DFT results

(10-10)-oriented Mg6Y2Zr surface in P6/mmm, No. 191, 7.7 Å thin film
functional: WC
electronic DOS in a window of about ±0.2 eV centered on the Fermi energy: 1.230 states/eV per atom

K2NbRuO6 in Fm-3m, No. 225
functional: r²SCAN
electronic DOS in a window of about ±0.4 eV centered on the Fermi energy: 0.468 states/eV per atom

Ga4AlAsSb4 in R3m, No. 160, Cd_Al, site fraction 1/4
functional: GGA-PBEsol
substitution energy: 0.7 eV

(110)-oriented Co6Ni3Cu surface in Amm2, No. 38, 7.6 Å thin film
functional: r²SCAN
theoretical band gap: 0.0 eV